DFT results

Calculations on MoCl5 adsorbed on the bare (0001) facet of Ru (molecular adsorption, coverage 0.99 nm⁻²) with vdW-DF2 yield a shortest adsorbate–surface Mo–Ru distance of 2.51 Å.